First-principles data

[HSE06] 4H-SiC, B in an interstitial position, 4H polytype, charge 0, spin 1/2, about Cs symmetry, nucleus: Si with 3 C at 1.86 to 1.89 Å and 1 B at 1.90 Å, 2.57 Å from the atom with the most spin (remark: this charge is never the stable one): spin density integrated over the atom's Voronoi cell = 0.068 electrons, PAW-sphere s spin population of the atom = 0.017 electrons, p-projected spin magnetization within the atom's PAW sphere = 0.036 electrons, atomic d spin population ρ_d (PAW sphere) = 0.005 electrons